First-principles data

According to r2SCAN+rVV10, a-Se0.6Si0.4 (remark: a learned potential made the glass) has a dens. of 3.203 g/cm^3, an elastic modulus of 17.824 GPa, a mean coordination number of 2.803, an average bond length of 2.302 Å and an energy of formation from the elements of -0.334 eV/atom.
At the r2SCAN with HSE06's shift level, amorphous Ga61In15Zn13Si11 oxide (remark: a learned potential made the glass) shows a n(633 nm) of 1.874.
At the r2SCAN+rVV10 level, a-Ta0.84Ba0.16O2.26 (remark: a learned potential made the glass) shows a harmonic lattice specific heat C_V at 100 K of 0.135 J/(g K), a harmonic lattice specific heat C_V at 150 K of 0.191 J/(g K), a harmonic lattice specific heat C_V at 200 K of 0.234 J/(g K), a harmonic lattice specific heat C_V at 250 K of 0.266 J/(g K), a harmonic lattice specific heat C_V at 300 K of 0.290 J/(g K) and a harmonic lattice specific heat C_V at 400 K of 0.323 J/(g K).
At the r2SCAN+rVV10 level, glassy B–Ca–O (27.2 at.% B, 16 at.% Ca and 56.8 at.% O) (remark: a learned potential made the glass) shows an ε_∞ of 2.64 and a relative permittivity ε_r (static) of 8.09.
According to r2SCAN+rVV10, amorphous SnO2 (remark: a learned potential made the glass) has an ε_∞ of 4.30 and a relative permittivity ε_r (static) of 15.3.
At the r2SCAN+rVV10 level, a-Zr0.79Hf0.21O2 (remark: a learned potential made the glass) shows a dens. of 6.322 g/cm^3, an elastic modulus of 139.689 GPa, a cation coordination number (mean) of 6.558, an average bond length of 2.124 Å and an energy of formation from the elements of -3.669 eV/atom.
According to r2SCAN+rVV10, a-In0.7Sn0.18W0.12O1.77 (remark: a learned potential made the glass; this method failed its lab check; its conductivities tend to be low) has an Allen–Feldman thermal conductivity κ_AF at T = 600 K of 0.863 W/m·K.
At the r2SCAN+rVV10 level, a-Bi0.64Ba0.36O1.32 (remark: a learned potential made the glass) shows a dens. of 7.143 g/cm^3, an elastic modulus of 35.537 GPa, a cation coordination number (mean) of 5.034, an average bond length of 2.451 Å and an energy of formation from the elements of -1.814 eV/atom.
At the r2SCAN+rVV10 level, glassy In–Ga–Hf–O (21.2 at.% In, 14.5 at.% Ga, 3.5 at.% Hf and 60.7 at.% O) (remark: a learned potential made the glass) shows a harmonic lattice specific heat C_V at 100 K of 0.168 J/(g K), a harmonic lattice specific heat C_V at 150 K of 0.246 J/(g K), a harmonic lattice specific heat C_V at 200 K of 0.306 J/(g K), a harmonic lattice specific heat C_V at 250 K of 0.350 J/(g K), a harmonic lattice specific heat C_V at 300 K of 0.382 J/(g K) and a harmonic lattice specific heat C_V at 400 K of 0.423 J/(g K).
According to r2SCAN+rVV10, a-SiMgOxNy (Si:Mg = 91:9, O:N = 18:82) (remark: a learned potential made the glass) has a dens. of 2.953 g/cm^3, an elastic modulus of 215.338 GPa, a cation coordination number (mean) of 4.075, an average bond length of 1.770 Å and an energy of formation from the elements of -1.370 eV/atom.
At the r2SCAN+rVV10 level, a-C–H (78 at.% C and 22 at.% H, 1.914 g/cm3) (remark: a learned potential made the glass; this method failed its lab check; its conductivities tend to be low) shows an Allen–Feldman (AF) thermal conductivity at T = 300 K of 1.35 W/m·K and an α(300 K) of 0.803 mm²/s.
According to HSE06 hybrid DFT, lead substituting for silicon (PbSi) in a-Si0.4N0.4O0.2 (remark: this method failed its lab check in oxides; a learned potential made the glass) has a standard deviation of the (0/-1) charge transition level above the VBM across sites of 0.31 eV, a standard deviation of the (-1/-2) charge transition level above the VBM across sites of 0.57 eV and a standard deviation of the (0/-2) charge transition level above the VBM across sites of 0.41 eV.